pristine (111) facet of Ni, ordered monolayer of the phosphonic acid C8H19O3P (R-PO(OH)2 → RPO3H* + ½ H2, R = octyl), 4.81 molecules/nm², 1 per cell / rev-vdW-DF2 / count of tail torsion angles in the gauche state 0 per cell / mean molecule–substrate bond count 2 per molecule / average adsorbate–substrate bond length d(O–Ni) 1.98 Å